First-principles data

compound; system; theory; remark; NQCC C_Q for ¹⁷O [MHz]; EFG asymmetry parameter η
amorphous In-Ga-Zn oxide (In:Ga:Zn = 5:1:6); "O atom (neighbours Zn at 1.94 Å (which has 4 O), Zn at 1.94 Å (4 O), In at 2.14 Å (6 O); 3.61 Å from the defect) at an O vacancy (charge 0; the missing O was bonded to 1 In and 3 Zn; nearest metals In at 1.8 Å, Zn at 1.9 Å, Zn at 2.1 Å, Zn at 2.7 Å and Zn at 3.7 Å)"; HSE06 on r2SCAN geometries; "such values missed their lab check; a learned potential made the glass"; 4.15; 0.48
amorphous In-Zn oxide (In:Zn = 1:1); "O atom (of a hydroxyl; neighbours In at 2.12 Å (which has 6 O), In at 2.18 Å (6 O); H at 1.007 Å; 1.01 Å from the defect) at interstitial H (charge -1; as a hydroxyl; nearest metals In at 2.5 Å, In at 2.7 Å, In at 2.8 Å, In at 2.8 Å and In at 3.1 Å)"; HSE06 on r2SCAN geometries; "such values missed their lab check; a learned potential made the glass; it may ionize in a larger cell; metals trap two of the electrons, and in HSE06 such forms are almost never as stable as charge +1"; 5.39; 0.39